DFT results

Al$_2$Pt$_3$Sc (P4/mmm)
functional: PET-MAD-S 1.6 (machine-learned potential)
lowest optical phonon at the zone centre (negative if imaginary): 59.89 cm⁻¹

Cd$_3$Se$_2$Te$_3$Zn$_2$ (R3m)
functional: hybrid DFT (HSE06)
formation energy: -0.67 eV per atom